Calculated properties

formula & symmetry & case & theory & migration barrier E_m for 3D Cl diffusion by the vacancy mechanism [eV] \\
\hline
Cd2SCl2 & I-42d, #122 & ion: Cl, by: vacancy, directions: 3 & r²SCAN (on a learned potential's structures, which DFT didn't relax again where its forces were small, with any size correction from that potential's own relaxations) & 0.42 \\